Simulation summary

Calculations on a Zn atom (neighbours O at 1.89, 1.90 and 1.95 Å; nearest metal Zn at 2.83 Å; 2.84 Å from the defect) at an O vacancy (charge +2; the missing O was bonded to 4 Zn; nearest metals Zn at 2.2 Å, Zn at 2.6 Å, Zn at 2.8 Å, Ga at 3.1 Å and Zn at 3.3 Å) in a-GaZnO (Ga:Zn = 1:2) with HSE06 ΔSCF on r2SCAN geometries (remark: not checked against measurements; a learned potential made the glass; includes a lasting rearrangement of the glass; without the cell's charged background, about 0.2 eV higher per unit of positive charge) yield a core-level Zn 2p binding-energy shift (relative to its element's mean in the defect-free film) of 0.25 eV.